DFT results

| Crystal | Space group | Functional | Result |
|---|---|---|---|
| Au2CuZn3 | Cmmm | DFT (r2SCAN) | density of states at the Fermi level with spin-orbit coupling 0.24 per eV per atom |
| CrMn2Pt | P4/mmm | DFT (r2SCAN) | net magnetic moment μ 1.00 μB per atom |
| C5H12Cl2N4OZn | P-1 | r²SCAN+rVV10 | Bader volume averaged over Zn sites 12.6 Å3; Bader volume averaged over C sites 7.9 Å3; Bader volume averaged over O sites 12.6 Å3; Bader volume averaged over N sites 14.4 Å3; Bader volume averaged over H sites 5.5 Å3; Bader volume averaged over Cl sites 32.9 Å3 |
| BaEuMgSb2 | Cmc21 | r²SCAN+rVV10 | B/G ratio 1.53; speed of longitudinal sound waves 3.51 km s⁻¹; shear wave velocity 2.07 km s⁻¹; Debye velocity 2.30 km s⁻¹; TD 211 K; minimum phonon thermal conductivity 0.41 W/mK |
| As2CaCoRu | I-4m2 | DFT (r2SCAN) | λ_dip (reflectance) 720 nm; reflectance at the dip 50 % |
| Sr2Mn2SnO8 | C2/m | r²SCAN+U | linear pressure coefficient of Eg 26.5 meV/GPa; calculated volumetric deformation potential of the energy gap -3.30 eV; calculated volume deformation potential of the minimum direct band gap -3.49 eV; logarithmic volume derivative of the magnetic moment 0.49; B 124 GPa |
| Ca2Se3Sn | P-3m1 | r²SCAN+rVV10 shifted to the HSE06 gap | refractive index in the long-wavelength limit 2.77; high-frequency relative permittivity 7.67; real part of the complex refractive index at 589 nm 3.10; birefringence Δn at long wavelengths 0.016; Δn at 589 nm 0.021; optical absorption edge at 1 μm⁻¹ (direct transitions only) 2.30 eV |
| BaCaSi | P-62m | DFT (r2SCAN) | σ_abs/V for a small spherical nanoparticle in water at λ = 400–700 nm 16 μm²/μm³; σ_abs/V for a small spherical nanoparticle in water at λ = 700–1350 nm 3.0 μm²/μm³ |
| HfNi2Zn | P6_3/mmc | DFT (r2SCAN) | ħω_p (intraband, unscreened) 4.76 eV; minimum principal-axis bare plasma energy ħω_p,min 4.57 eV; lowest plasmon energy ħω_pl 14.53 eV; plasmonic quality factor −ε1/ε2 at 633 nm 0.29; absorptance averaged over the solar spectrum in the opaque limit 40 %; luminous transmittance of a 10 nm thick film 32 % |
| Cs4CuRbSb2 | R-3m | r²SCAN+rVV10 shifted to the HSE06 gap | index of refraction at 589 nm for light polarized perpendicular to the c-axis 3.31; real part of the refractive index for E ∥ c at 589 nm 4.37 |
| CaCu4Ge2 | R-3m | DFT (r2SCAN) | λ_dip (reflectance) 430 nm; reflectance at the dip 31 % |
| Ag2AtF·H2O | P2_1 | r²SCAN+rVV10 | Ag 4d electron count per atom (filled states) 9.9; band center ε_4d − E_VBM of occupied Ag states -2.88 eV; O 2p electron count per atom (filled states) 5.1; band center ε_2p − E_VBM of occupied O states -5.24 eV; H 1s electron count per atom (filled states) 0.3; band center ε_1s − E_VBM of occupied H states -8.22 eV |